O vacancy with 2 N in place of 2 O beside it near the interface of amorphous Al<sub>2</sub>O<sub>3</sub> on amorphous SiO<sub>2</sub>, 1.2 Å into the amorphous Al2O3 from interface 1; HISS (remark: one site in one model; one charge is only metastable; includes a wider rearrangement of the stack; an unsure charge correction; the same calculation in HSE06 missed its lab check); transition level above valence band of amorphous Al2O3 (-2/-3) 8.22 eV